1. orthorhombic NaSrRu$_{2}$O$_{6}$ (space group Pmc2$_{1}$), Sr$_\text{Na}$[0] defect, relative to the pure elements, supercell of 40 atoms: PBEsol (remark: doubtful) E$_{form}$ -3.11 eV
2. tetragonal Pd$_{5}$Au$_{4}$Bi (space group P4/mmm): PBEsol electronic density of states near the Fermi level (within about 0.2 eV) 0.453 states/eV per atom, single-crystal elastic constant C11 168.7 GPa, single-crystal elastic constant C12 174.7 GPa, single-crystal elastic constant C13 144.3 GPa, single-crystal elastic constant C33 217.7 GPa, single-crystal elastic constant C44 69.70 GPa
3. tetragonal CaPb$_{4}$TeSe$_{4}$ (space group I4/m): HSE06 density ρ 7.274 g/cm^3, average nearest-neighbour interatomic distance 3.017 Å, length of lattice vector a 9.825 Å, unit cell dimension c 6.207 Å, average distance from Te to its 6 nearest neighbors 3.171 Å, average distance from Se to its 6 nearest neighbors 3.092 Å
4. Pt$_{7}$Ni$_{2}$, thin (11$\bar{2}$0)-oriented layer, around 7 Å thick, {211} surface in the parent cubic setting: HSE06 (remark: doubtful) work function φ 5.37 eV
5. tetragonal Sr$_{2}$Zn$_{3}$SnGe$_{4}$ (space group P$\bar{4}$m2), Zn$_\text{Ge}$[0] defect (site 1 of 3), periodic cell with 30 atoms: GAM electronic density of states near the Fermi level (within about 0.4 eV) 0.309 states/eV per atom
6. rhombohedral B$_{4}$P$_{2}$AsSb (space group R3m): PBEsol Debye temperature from elastic constants 712.4 K
7. tetragonal TiCoAl (space group I4mm), (100) face, 4.2 Å thick: PBEsol surface formation energy 2.59 J m⁻²
8. hexagonal Hf$_{2}$S (space group P6$_{3}$/mmc), Ir$_\text{Hf}$ defect, substitution level 1/16: PET-OMat-S (machine-learned potential) substitutional energy 0.46 eV